Within DFT-PBEsol, an isolated sheet of TaSnS₄ is found to have an average nearest-neighbour interatomic distance of 2.478 angstrom, a separation of the outermost nuclei along the surface normal of 2.880 angstrom, an a of 3.499 angstrom, a lattice parameter b of 6.431 angstrom and a mean distance between the sulfur site and the 3 closest atoms of 2.532 angstrom.